First-principles data

An O atom (bonded to 3 In and 1 Ga; 2.66 Å from the defect) at an O vacancy with one H 4.2 Å away (charge -1; as H on metal; the missing O was bonded to 2 In and 2 Ga; the metals nearest to the vacant site are In at 1.6 Å, Zn at 1.8 Å, Ga at 1.9 Å, Ga at 3.1 Å and Ga at 3.6 Å) in non-crystalline In–Ga–Zn oxide with [In]:[Ga]:[Zn] = 2:3:1 was studied in r2SCAN (remark: such values missed their lab check; a learned potential made the glass; it may ionize in a larger cell; metals trap two of the electrons, and in HSE06 such forms are almost never as stable as charge +1), where its ¹⁷O QCC (C_Q) equals -1.40 MHz and its η (EFG) equals 0.39.

An O atom (bonded to 3 In and 1 Ga; 2.57 Å from the defect) at an O vacancy with one H 2.8 Å away (charge -1; as H on metal; the missing O was bonded to 2 In and 2 Ga; the metals nearest to the vacant site are In at 1.8 Å, Ga at 1.9 Å, In at 2.2 Å, Ga at 2.5 Å and Ga at 3.6 Å) in amorphous indium-gallium oxide (2:1 In:Ga) was studied in r2SCAN (remark: such values missed their lab check; a learned potential made the glass; metals trap two of the electrons, and in HSE06 such forms are almost never as stable as charge +1; includes a lasting rearrangement of the glass), where its ¹⁷O QCC (C_Q) equals -3.04 MHz and its η (EFG) equals 0.70.

Within r2SCAN, an O atom (bonded to 2 Ga and 1 Zn; 2.60 Å from the defect) at an O vacancy holding two H (charge 0; as two H on metals; the missing O was bonded to 2 Ga and 1 Zn; nearest metals Ga at 1.7 Å, Ga at 1.9 Å, Zn at 2.0 Å, Ga at 3.0 Å and Ga at 3.2 Å) in amorphous gallium-zinc oxide (5:1 Ga:Zn) (remark: such values missed their lab check; a learned potential made the glass) is found to have a ¹⁷O QCC (C_Q) of 4.65 MHz and a η (EFG) of 0.50.

An O atom (bonded to 2 In and 2 Zn; 3.55 Å from the defect) at interstitial H (charge +1; as a hydroxyl; nearest metals Ga at 2.4 Å, Zn at 2.5 Å, In at 2.6 Å, In at 3.1 Å and Zn at 3.1 Å) in melt-quenched amorphous InGaZnO₄ (quench rate 3 K/ps) was studied in r2SCAN (remark: such values missed their lab check; a learned potential made the glass), where its ¹⁷O QCC (C_Q) equals 3.96 MHz and its η (EFG) equals 0.41.

An O atom (bonded to 1 In and 3 Zn; 3.87 Å from the defect) at an O vacancy holding one H (charge -1; as H on metal; the missing O was bonded to 1 In and 3 Zn; nearest metals Zn at 2.2 Å, Zn at 2.2 Å, Zn at 2.2 Å, In at 2.3 Å and Zn at 2.7 Å) in amorphous indium-zinc oxide (1:1 In:Zn) was studied in r2SCAN (remark: such values missed their lab check; a learned potential made the glass; it may ionize in a larger cell; metals trap two of the electrons, and in HSE06 such forms are almost never as stable as charge +1), where its ¹⁷O QCC (C_Q) equals 1.85 MHz and its η (EFG) equals 0.38.

An O atom (bonded to 4 Zn; 3.56 Å from the defect) at interstitial H (charge -1; as a hydroxyl; nearest metals Zn at 2.4 Å, Zn at 2.5 Å, Ga at 2.6 Å, Zn at 2.7 Å and Ga at 3.2 Å) in amorphous gallium-zinc oxide (1:2 Ga:Zn) was studied in r2SCAN (remark: such values missed their lab check; a learned potential made the glass; the structure isn't a minimum in HSE06; metals trap two of the electrons, and in HSE06 such forms are almost never as stable as charge +1; includes a lasting rearrangement of the glass), where its ¹⁷O QCC (C_Q) equals -1.78 MHz and its η (EFG) equals 0.82.

Within LAK on r²SCAN geometries, an O atom (of a hydroxyl; neighbours Zn at 2.07 Å (which has 4 O), In at 2.15 Å (5 O), In at 2.35 Å (6 O); H at 0.995 Å; 0.99 Å from the defect) at an O vacancy holding two H (charge +2; as one H on metal and a hydroxyl; the missing O was bonded to 2 In and 2 Zn; nearest metals Zn at 1.8 Å, In at 2.4 Å, In at 2.4 Å, Zn at 2.8 Å and Zn at 3.6 Å) in amorphous indium-zinc oxide (1:5 In:Zn) (remark: such values missed their lab check; a learned potential made the glass) is found to have a ¹⁷O QCC (C_Q) of -4.88 MHz and a η (EFG) of 0.61.

Within r2SCAN, an O atom (bonded to 2 In and 2 Ga; 3.71 Å from the defect) at interstitial H (charge -1; as H on metal; nearest metals Ga at 1.5 Å, In at 2.2 Å, Ga at 2.7 Å, Ga at 3.1 Å and Ga at 3.2 Å) in amorphous In-Ga oxide (In:Ga = 1:5) (remark: such values missed their lab check; a learned potential made the glass; usually not the lowest form at this charge) is found to have a ¹⁷O QCC (C_Q) of -1.75 MHz and a η (EFG) of 0.61.